When a Cl atom (bonded to Si; one of 2 alike) of intact adsorbed SiCl2 on uncovered (111) face of copper (surface coverage 1.14 nm⁻²) is calculated with RPBE ΔSCF on r2SCAN+rVV10 geometries (remark: its lab check passed, but had no case like this; at best metastable, as a reacted form is lower), the Cl 2p3/2 core-electron binding energy (CEBE) from E$_{F}$ on a scale anchored to one measured line is 198.87 eV.
When polar orthorhombic (Pca2_1) Hf$_{0.5}$Zr$_{0.5}$O$_{2}$, Y on 6.25% of cation sites, compensating O vacancies on 1.56% of O sites, uncompensated O vacancies on 1.56% of O sites (zero stress, single Hf$_{15}$Zr$_{15}$Y$_{2}$O$_{62}$ SQS, single domain, axis 1 ∥ long axis, axis 3 ∥ P (fluorite reference)) is calculated with DFT-PBEsol (remark: not checked against measurements), the elastic tensor component C$_{44}$ is 79 GPa, the elastic tensor component C$_{55}$ is 76 GPa and the elastic tensor component C$_{66}$ is 112 GPa.
When the gas-phase reaction Zr(OMe)4 + NH3 → Zr(NH2)(OMe)3 + MeOH is calculated with PBE0-D3(BJ) (remark: not checked against measurements), the molar enthalpy of reaction, Δ_rH_m, at 298 K is 75.8 kJ mol⁻¹ and the entropy of reaction at 298 K and 1 bar is 34 J/(mol K).
When substitutional boron on the germanium site next to a silicon-site vacancy in zincblende Si$_{0.5}$Ge$_{0.5}$ (space group F-43m) (atomically ordered alloy, global-minimum geometry for each charge state q) is calculated with DFT-HSE06 (remark: it may have changed its form; a charge isn't stable at this strain; not checked against measurements), the thermodynamic transition level +1/0 above the valence band edge for -2% biaxial strain on (001), in the most stable defect orientation is -0.090 eV.
When the initial uptake of PCl3 with no inhibitor on bare (100)-oriented Ge substrate with p(2×2)-ordered buckled dimers vs. an a-SiO$_{2}$ substrate with 4.1 surface OH groups/nm² (p$_{precursor}$ = 10 Pa) is calculated with transition-state theory on r2SCAN+rVV10 (no better than guessing on published processes) (remark: this method missed its lab check on sticking probabilities; first steps on ideal surfaces, not a film's selectivity; one patch of a glass that a learned potential made; the slab has a lower form; this approach missed its lab check on selectivity; uptake on bare Ge may be too low), the rate of uptake on bare germanium normalised to that on SiO$_{2}$ (log10 of the ratio, 400 °C) is 9.7.
We ran r2SCAN+rVV10 on the reaction HfCl4 → HfCl3* + Cl* at a full inhibitor layer of diethyl sulfide (bound by Et2S → C2H5S* + C2H5*; 2.5 per nm²) on clean (0001) facet of Ru (in-plane cell area 1.57 nm²) (remark: not checked against measurements; the inhibitors move aside, over an unknown barrier) and found that its ΔE‡ relative to the separated reactants is -0.85 eV, its E$_{a}$ from the adsorbed state is 0.86 eV, its shift of the transition-state energy by the inhibitor, inhibited less uninhibited surface, each at its best site is 1.97 eV and its reaction energy from the separated reactants to the adsorbed products is -0.89 eV.
When SiMe3(OEt) adsorbed on Si(100)-(2×1), with one OH and one H on each dimer, and every OH on the same side of the row (intact molecule, surface coverage 0.85 nm^-2) is calculated with r2SCAN+rVV10 (remark: not checked against measurements), the adsorption energy (negative if bound) is -0.74 eV.
We ran DFT-r2SCAN on amorphous In-Ga-Zn-O (In:Ga:Zn = 2:1:1) (remark: a learned potential made the glass; sensitive to soft modes) and found that its ionic part of the static dielectric constant is 10.0.
We ran r2SCAN-D4//ωB97X-D3(BJ) on the dissociative (e,2e) reaction of gas-phase GeHF leading to neutral GeH and the F⁺ ion (remark: not checked against measurements) and found that its thermodynamic threshold (T = 0 K) is 22.80 eV.
When Ca-doped tetragonal (P42/nmc) Hf$_{0.5}$Zr$_{0.5}$O$_{2}$ with Ca on 6.25% of cation sites and compensating vacancies on 3.12% of O sites (epitaxial constraint: polar phase (001), biaxial strain +2%, orientation of lowest energy for this phase, 1 SQS, Hf$_{15}$Zr$_{15}$Ca$_{2}$O$_{62}$) is calculated with DFT (LDA) (remark: not checked against measurements; the tetragonal cell is distorted, and is tetragonal only on average), the short lattice constant of the pseudocubic cell is 4.984 Å, the intermediate pseudocubic lattice parameter is 5.102 Å and the longest pseudocubic lattice parameter is 5.305 Å.
When a stack of SiO2 on relaxed Si0.5Ge0.5(001) (interface no. 1) is calculated with HISS (remark: one small model of the interface; the alloy is an ordered stand-in; the same calculation in HSE06 missed its lab check), the valence band offset, E$_{VBM}$(Si$_{0.5}$Ge$_{0.5}$) − E$_{VBM}$(a-SiO$_{2}$) is 4.83 eV and the conduction band offset, E$_{C}$(a-SiO$_{2}$) − E$_{C}$(Si$_{0.5}$Ge$_{0.5}$) is 2.53 eV.
When the gas-phase reaction MoO2F2 + NH3 → MoO2F(NH2) + HF is calculated with r2SCAN-D4//PBE0-D3(BJ) (remark: not checked against measurements), the molar enthalpy of reaction, Δ_rH_m, at 298 K is 47.7 kJ mol⁻¹.
When MoO2Cl2 adsorbed on a full inhibitor layer of butyltrihydroxysilane (bound by Si(nBu)(OH)3 + NH2* → SiC4H11O3* + NH3; 3.4 per nm²), less one molecule per cell, on a-Si$_{3}$N$_{4}$ with 4.3 NH$_{2}$/nm² and 4.3 NH/nm² (in-plane cell area 1.16 nm²) is calculated with rev-vdW-DF2//r2SCAN+rVV10 (remark: not checked against measurements; one patch of a glass that a learned potential made; the reference layer relaxed to a lower form; the slab has a lower form), the molecular adsorption energy (negative if bound) is -1.09 eV.
When an arsenic-site vacancy next to hydrogen in an interstitial position in zincblende gallium monoarsenide (charge +1, spin 1/2, about Cs symmetry, nucleus: Ga with 1 H at 1.60 Å and 3 As at 2.45 to 2.46 Å, 3.94 Å from the atom with the most spin) is calculated with DFT-HSE06 (remark: this charge is never the stable one; the isotropic part lacks core polarization), the A$_{iso}$(⁶⁹Ga) is 382 MHz and the axial hyperfine coupling constant b of ⁶⁹Ga (with A∥ = a + 2b) is 12.4 MHz.
When an ordered monolayer of the alcohol C4H10O (R-OH → RO* + H*, R = butyl, H* on a surface anion) on bare anatase TiO$_{2}$(101) slab (areal density 5.17 nm⁻², 2-molecule supercell) is calculated with rev-vdW-DF2 (remark: this kind of calculation missed its lab check; such tilts were far too large; protons moved, so the layer isn't quite the equation's product), the average cant angle of the tails, measured from the surface normal is 28.5 deg.
When Bi$_{3}$Se$_{4}$ (space group R-3m) (r2SCAN-relaxed structure) is calculated with PBEsol + Boltzmann transport with a constant mean free path (remark: not checked against measurements; without dispersion, so weakly bound layers or chains may lie too far apart), the three-axis average of the transverse orbital MR at a field-mean free path product of 100 T nm is 2.4 %, the three-axis average of the transverse orbital MR at a field-mean free path product of 1000 T nm is 53 %, the three-axis-averaged longitudinal orbital magnetoresistance at Bλ = 100 T·nm is 1.6 % and the three-axis-averaged longitudinal orbital magnetoresistance at Bλ = 1000 T·nm is 33 %.
When a surface Ti atom (bonded to 8 Si, and to I and Hf of the adsorbate; level with the adsorbate-free surface's top heavy atom; one of 2 alike) beside intact adsorbed HfI4 on clean C54-TiSi$_{2}$(001) (surface coverage 0.64 nm⁻²) is calculated with r2SCAN on r2SCAN+rVV10 geometries (remark: the thin slab distorts; the surface is metastable, as it has a lower form), the Ti Bader charge (ground state) is 1.28 e and the atoms-in-molecules (AIM) charge on Ti with the core vacancy present and its charge counted is 0.86 e.
When an In atom (neighbours O at 2.06, 2.12 and 2.12 Å; nearest metal Zn at 3.10 Å; 1.82 Å from the defect) with the most spin in its sphere at an O vacancy (charge +1; the missing O was bonded to 1 In, 1 Ga and 1 Zn; nearest metals In at 1.8 Å, Zn at 2.0 Å, Ga at 2.8 Å, In at 3.6 Å and Zn at 4.0 Å) in low-density amorphous structure of InGaZnO$_{4}$ at 4.75 grams per cubic centimetre is calculated with HSE06 on r2SCAN geometries (remark: not checked against measurements; a learned potential made the glass; this method's Ga and In couplings were 30 to 70% too small in two measured radicals; the isotropic part lacks core polarization; this form is never the stable one in HSE06), the isotropic hyperfine interaction with the indium-115 nucleus is 4277 MHz, the smallest-magnitude eigenvalue of the In-115 hyperfine matrix is 4160 MHz, the principal value of A(¹¹⁵In) with the second-largest magnitude is 4166 MHz and the largest-magnitude eigenvalue of the In-115 hyperfine matrix is 4505 MHz.
We ran LAK + defect scattering theory on Pd on Co's site in CoSi2 (space group Fm-3m) (remark: not checked against measurements) and found that its residual resistivity per atomic percent in the dilute limit is 5.04 μΩ cm per at.%.
When the reaction Al(CH3CH(CH2)CH3)2(dmap)* → Al(CH3CH(CH2)CH3)(dmap)* + CH3CH(CH2)CH3* on Al/Ni-terminated NiAl(110) (dmap: 1-dimethylamino-2-propoxide) is calculated with rev-vdW-DF2 (remark: this method puts whole depositions too far uphill), the surface reaction energy ΔE, each adsorbate in its own cell is -0.08 eV.
When an O vacancy with added 2 H near the interface of amorphous HfO2 on amorphous In3GaZn2O8 (0.0 Å into the amorphous HfO2 from interface 2) is calculated with TASK (remark: one site in one model; shallow levels aren't counted; the passivant doesn't stay bonded at the defect; a nearby site is lower; a lower state of another sort isn't counted; includes a wider rearrangement of the stack), the stable charge state at the a-In$_{3}$GaZn$_{2}$O$_{8}$ VBM is 4 e and the thermodynamically stable charge state for E$_{F}$ at the a-In$_{3}$GaZn$_{2}$O$_{8}$ CBM is 2 e.
We ran rev-vdW-DF2 on CH$_{2}$N(C)CHC dissociation into CH$_{2}$NC and CHC on the Ni-terminated (100) surface of δ-Ni$_{2}$Si (lattice axes b < a < c) (remark: not checked against measurements) and found that its surface reaction energy ΔE, each adsorbate in its own cell is -0.50 eV.
When a shorted FeCAP made of (111)-oriented Pca21 Hf$_{0.5}$Zr$_{0.5}$O$_{2}$ and Ru(0001) electrodes (6 cation planes thick, ordered alloy, hcp Ru strained to fit the film, abrupt single-domain model, polarization counted from cubic fluorite, with Nb in place of all the outermost cations and 1/2 O added for each outermost cation at its top interface, polarized toward the top interface, at the interface that the polarization points toward) is calculated with r2SCAN+rVV10 (remark: not checked against measurements; the film became distorted at an interface; the film reconstructed here), the interfacial separation (outermost film cations to first electrode plane) is 2.81 Å, the buckling of the interfacial electrode plane is 0.17 Å, the total Bader charge in the interface-side half of the electrode slab is 1.48 e/nm², the mean O Bader charge (outermost O sites of the film) is -1.15 e and the signed distance from the film's outermost cation plane to its outermost oxygen atom (outward positive) is 0.96 Å.
When an In atom (with a share of the trapped electrons; neighbours O at 2.08, 2.09, 2.27 and 2.31 Å; nearest metal In at 2.83 Å; 2.79 Å from the defect) at interstitial H (charge -1; as a hydroxyl; nearest metals In at 2.6 Å, In at 2.7 Å, In at 2.8 Å, In at 2.8 Å and In at 3.1 Å) in a-In$_{2}$O$_{3}$ is calculated with DFT-r2SCAN (remark: such values missed their lab check, which had only other elements; a learned potential made the glass; it may ionize in a larger cell; metals trap two of the electrons, and in HSE06 such forms are almost never as stable as charge +1; includes a lasting rearrangement of the glass), the ¹¹⁵In quadrupole coupling C_Q (eQV_zz/h) is 311 MHz and the EFG tensor asymmetry is 0.79.
When the reaction O-H* + Ru(EtCp)2 → O-Ru(EtCp)* + EtCpH (Ru(EtCp)2 = bis(ethylcyclopentadienyl)ruthenium) at a full inhibitor layer of CF3COOH (bound by CF3COOH + OH* → C2O2F3* + H2O; 3.4 per nm²) on amorphous SiO$_{2}$ surface bearing 4.1 OH groups per nm² (in-plane cell area 1.45 nm²) is calculated with ωB97M-V//r2SCAN+rVV10 (remark: not checked against measurements; one patch of a glass that a learned potential made; the slab has a lower form), the reaction energy from the separated reactants to the adsorbed products is 1.67 eV.
We ran LAK on r2SCAN geometries on an H atom (neighbours In at 1.83 Å (which has 4 O), Ga at 2.08 Å (4 O); nearest O at 2.44 and 2.71 Å) at an O vacancy holding one H (charge +1; as H on metal; the missing O was bonded to 1 In and 3 Ga; nearest metals Ga at 2.1 Å, Ga at 2.1 Å, In at 2.2 Å, Ga at 2.4 Å and Ga at 3.2 Å) in amorphous In-Ga oxide (In:Ga = 1:2) (remark: such values missed their lab check, which had only other elements; a learned potential made the glass) and found that its ²H quadrupole coupling C_Q (eQV_zz/h) is 0.052 MHz and its EFG tensor asymmetry is 0.20.
We ran transition-state theory on rev-vdW-DF2//r2SCAN+rVV10 on the reaction C2H5O* → C2H4 + O* + H* at a full inhibitor layer of ethanol (bound by EtOH + OH* → C2H5O* + H2O; 4.7 per nm²) on amorphous Ta$_{2}$O$_{5}$ surface bearing 4.7 OH groups per nm² (in-plane cell area 1.27 nm²) (remark: r2SCAN+rVV10 missed its lab check on layers' densities and losses; one patch of a glass that a learned potential made; the slab has a lower form) and found that its forward Arrhenius activation energy at 250 °C is 1.82 eV, its base-10 logarithm of the forward rate constant in s⁻¹ at 250 °C is -4.8 and its log10 of the back-reaction rate constant in s⁻¹ at 250 °C is 6.9.
We ran DFT-r2SCAN on an O atom (bonded to 1 In and 2 Ga; 3.03 Å from the defect) at an O vacancy holding one H (charge +1; as H on metal; the missing O was bonded to 3 In and 1 Ga; nearest metals Ga at 1.8 Å, In at 2.3 Å, In at 2.4 Å, Ga at 3.2 Å and In at 3.3 Å) in amorphous In-Ga oxide (In:Ga = 1:1) (remark: such values missed their lab check; a learned potential made the glass) and found that its electric quadrupole coupling constant C_Q of the O-17 nucleus is 5.83 MHz and its EFG tensor asymmetry is 0.19.
When ZrCp(NMe2)3 adsorbed on hydroxylated monoclinic HfO2(-111), with 2.3 terminal OH and 2.3 bridging OH per nm² (intact molecule, surface coverage 0.76 nm^-2) is calculated with rev-vdW-DF2//r2SCAN+rVV10 (remark: not checked against measurements), the adsorption energy (negative if bound) is -1.15 eV.
We ran vdW-DF2 on NF$_{3}$ on TiN(111) with the next N layer replaced by a full layer of O (intact molecule, surface coverage 1.08 nm^-2) (remark: not checked against measurements; an idealized termination; at best metastable, as a reacted form is lower in r2SCAN+rVV10) and found that its adsorption energy (negative if bound) is -0.19 eV.
We ran RPBE ΔSCF on r2SCAN+rVV10 geometries on an S atom (in C4H9S; bonded to C, and to 3 Mo of the surface) of reacted BuSH (split into C4H9S (on Mo) and H (on Mo)) on uncovered (110) face of molybdenum (surface coverage 0.89 nm⁻²) (remark: its lab check passed, but had no case like this; other products may be lower) and found that its S 2p3/2 core-electron binding energy (CEBE) from E$_{F}$ on a scale anchored to one measured line is 162.75 eV.
When the reaction H2* + Cl* → HCl* + H* on Al-terminated γ-TiAl(110) is calculated with rev-vdW-DF2 (remark: not checked against measurements), the surface reaction energy ΔE, each adsorbate in its own cell is 0.56 eV.